First-principles data

## La$_3$Sn$_7$/AlN (10-10)
r²SCAN with HSE06 band edges results
remark: this method failed its lab check
electron barrier: 2.61 eV
hole barrier: 3.00 eV

## Ta$_2$Co/O-terminated diamond (001)
r²SCAN results
interface energy: -3.55 J/m²

## Ni$_4$B$_3$/InGaP$_2$ (001)
r²SCAN with HSE06 band edges results
remark: this method failed its lab check
electron barrier: 0.71 eV
hole barrier: 1.02 eV

## MgAl$_2$S$_4$/antimonene vdW heterojunction
HSE06 with r²SCAN's spin-orbit shift results
theoretical lower sheet's gap: 1.466 eV
theoretical upper sheet's gap: 3.018 eV

## RhSn$_2$/diamond (001)
r²SCAN with HSE06 band edges results
remark: this method failed its lab check
electron barrier: 4.53 eV
hole barrier: 0.76 eV

## Ir3Sb on amorphous HfSiO4
r²SCAN results
remark: a learned potential made the glass; this method failed a lab check: effective work function on HfO₂
effective work function: 5.033 eV

## 1L-h-BN contacted by Ni (100)
r²SCAN+rVV10 with HSE06 band edges results
electron barrier: 2.192 eV
hole barrier: 3.429 eV

## Al$_x$Ga$_{1-x}$N (x = 0.125)–Al$_x$Ga$_{1-x}$N (x = 0.625) heterointerface on AlN(0001)
HSE06 + spin-orbit coupling results
remark: this method failed a lab check: barrier for holes
hole barrier from the first layer into the second: 0.478 eV